First-principles data

cubic Er1 Nb1 Os1 Ru1 (space group F-43m); r²SCAN, with independent particles; k (film, λ = 365 nm) 3.40; film RI at 365 nm 3.61
trigonal Ag5 In2 O6 (space group P-31m); r²SCAN, with independent particles; k (film, λ = 365 nm) 0.65; film RI at 365 nm 2.48
Ru4OsGa5Al5 (space group I4); r²SCAN, with independent particles; k (film, λ = 365 nm) 2.52; film RI at 365 nm 3.94
trigonal Al1 Ge1 Mo1 (space group P3_212); r²SCAN, with independent particles; k (film, λ = 365 nm) 2.34; film RI at 365 nm 3.88
trigonal Li2 O9 Ti4 (space group P-3c1); r²SCAN with the gap of HSE06, with independent particles; k (film, λ = 365 nm) 0.00; film RI at 365 nm 2.43
tetragonal Al4 Rh2 Si2 Sr1 (space group P4/mmm); r²SCAN, with independent particles; k (film, λ = 365 nm) 2.58; film RI at 365 nm 2.49
orthorhombic Si6 Ta2 W1 (space group C222); r²SCAN, with independent particles; k (film, λ = 365 nm) 2.60; film RI at 365 nm 3.99
cubic Ge4 Hf3 Ni4 Ti1 (space group P-43m); r²SCAN with the gap of HSE06, with independent particles; k (film, λ = 365 nm) 2.49; film RI at 365 nm 4.02
Sr3Mg2CdZn3Sb6 (space group Cm); r²SCAN with the gap of HSE06, with independent particles; k (film, λ = 365 nm) 2.41; film RI at 365 nm 4.04
Li2ZrBi2 (space group P-3m1); r²SCAN, with independent particles; k (film, λ = 365 nm) 2.21; film RI at 365 nm 2.81
orthorhombic Hf1 Sb1 Te1 (space group Immm); r²SCAN, with independent particles; k (film, λ = 365 nm) 2.61; film RI at 365 nm 3.49
cubic Bi8 Mg24 N7 (space group Pm-3m); r²SCAN, with independent particles; k (film, λ = 365 nm) 2.53; film RI at 365 nm 3.58
hexagonal As2 Ga1 In1 Sr1 (space group P6_3mc); r²SCAN with the gap of HSE06, with independent particles; k (film, λ = 365 nm) 2.42; film RI at 365 nm 4.11
Ni5O8 (space group R-3m); r²SCAN+U with the gap of HSE06, with independent particles; k (film, λ = 365 nm) 1.38; film RI at 365 nm 3.70
orthorhombic bismuth oxytelluride (Bi2O2Te) (space group Amm2); r²SCAN with the gap of HSE06, with independent particles; k (film, λ = 365 nm) 2.23; film RI at 365 nm 3.72
trigonal La1 Li3 Sb2 (space group P-3m1); r²SCAN with the gap of HSE06, with independent particles; k (film, λ = 365 nm) 1.80; film RI at 365 nm 3.00
orthorhombic Ni3 O4 (space group Cmmm); r²SCAN+U with the gap of HSE06, with independent particles; k (film, λ = 365 nm) 0.91; film RI at 365 nm 3.24
orthorhombic Hf1 Pt1 Ru1 Sb2 Zr1 (space group Pmm2); r²SCAN with the gap of HSE06, with independent particles; k (film, λ = 365 nm) 2.89; film RI at 365 nm 4.27
half-Heusler ScNiSb (space group F-43m); r²SCAN with the gap of HSE06, with independent particles; k (film, λ = 365 nm) 2.32; film RI at 365 nm 3.41
tetragonal Cu2 O4 Y1 (space group I4_1/a); r²SCAN+U with the gap of HSE06, with independent particles; k (film, λ = 365 nm) 0.77; film RI at 365 nm 2.91
orthorhombic Ir1 Os2 Re4 (space group Cmcm); r²SCAN, with independent particles; k (film, λ = 365 nm) 3.99; film RI at 365 nm 4.27
cubic Ag3 P6 Si3 Sn2 (space group I-43m); r²SCAN with the gap of HSE06, with independent particles; k (film, λ = 365 nm) 2.42; film RI at 365 nm 3.97
tetragonal Al3 Bi4 In1 (space group I-42m); r²SCAN, with independent particles; k (film, λ = 365 nm) 2.80; film RI at 365 nm 4.03
rhombohedral C1 Sc2 Se1 (space group R-3m); r²SCAN, with independent particles; k (film, λ = 365 nm) 1.42; film RI at 365 nm 2.95
tetragonal Ge1 Nb1 Si5 W2 (space group I4mm); r²SCAN, with independent particles; k (film, λ = 365 nm) 2.52; film RI at 365 nm 4.08
hexagonal Cd1 Li2 Si1 (space group P6_3/mmc); r²SCAN+rVV10, with independent particles; k (film, λ = 365 nm) 3.09; film RI at 365 nm 3.12
triclinic Bi3 Ga8 Sb5 (space group P1); r²SCAN+rVV10, with independent particles; k (film, λ = 365 nm) 2.48; film RI at 365 nm 4.05
Pb9Cu4Se9S2 (space group C2/m); r²SCAN with the gap of HSE06, with independent particles; k (film, λ = 365 nm) 2.82; film RI at 365 nm 4.41
trigonal Al1 Bi1 Ga1 In1 Sb2 (space group P3m1); r²SCAN, with independent particles; k (film, λ = 365 nm) 2.37; film RI at 365 nm 4.03
tetragonal C1 Ca4 O1 Pb2 Sc2 (space group P4/mmm); r²SCAN, with independent particles; k (film, λ = 365 nm) 2.46; film RI at 365 nm 2.80
rhombohedral In2 Lu2 Se1 Te3 (space group R-3m); r²SCAN with the gap of HSE06, with independent particles; k (film, λ = 365 nm) 1.88; film RI at 365 nm 4.56
orthorhombic Co1 Mn1 Si4 (space group Cmce); r²SCAN with the gap of HSE06, with independent particles; k (film, λ = 365 nm) 2.37; film RI at 365 nm 3.90